At the PBEsol level, Si: silicon with 3 B, 1 N and 1 H added, and 3 Si removed, in charge state −2, structure 12bf53 shows a relative energy (starting structure = 0) of -2.03 eV.